{"formula": "amorphous SiO2 surface with an OH density of 4.1 nm⁻²", "case": "reaction O-H* + Si(nPr)(OMe)3 → O-Si(nPr)(OMe)2* + MeOH (first ligand exchange), surface supercell of 1.45 nm²", "xc": "transition-state theory on rev-vdW-DF2//r2SCAN+rVV10", "remark": "r2SCAN+rVV10 missed its lab check on barriers; one patch of a glass that a learned potential made", "log10 of the rate constant of crossing the barrier in s⁻¹ (from the adsorbed state, 100 °C)": -5.9, "log10 of the rate constant of crossing the barrier in s⁻¹ (from the adsorbed state, 200 °C)": -2.0, "log10 of the rate constant of crossing the barrier in s⁻¹ (from the adsorbed state, 300 °C)": 0.5, "log10 of the rate constant of crossing the barrier in s⁻¹ (from the adsorbed state, 400 °C)": 2.3}
{"formula": "Si(111) covered with adsorbed hydrogen", "case": "reaction Si2H6(g) + H* → Si2H5* + H2(g) (exchange with a surface group; the molecule's Si atom gives one of its own H atoms to the leaving group, and takes the surface's) at a surface Si atom, simulation cell of area 1.15 nm²", "xc": "transition-state theory on HSE06-D3(BJ)//r2SCAN+rVV10", "remark": "not checked against measurements", "log10 of the rate constant of crossing the barrier in s⁻¹ (from the adsorbed state, 800 °C)": 4.0}
{"formula": "otherwise Cl-terminated Si(001)-(2×1) with rebonded SB steps", "case": "reaction H* + H* → H2(g) (recombinative desorption) at two neighbouring rebonded atoms at a step's foot (Ge-H and Ge-H), surface supercell of 4.73 nm²", "xc": "transition-state theory on r2SCAN+rVV10", "remark": "this method missed its lab check on barriers; a state with two lone dangling bonds may have a lower, spin-polarized form", "log10 of the rate constant of crossing the barrier in s⁻¹ (400 °C)": 2.0, "log10 of the rate constant of crossing the barrier in s⁻¹ (600 °C)": 4.8, "log10 of the rate constant of crossing the barrier in s⁻¹ (800 °C)": 6.6, "log10 of the rate constant of crossing the barrier in s⁻¹ (1000 °C)": 7.9}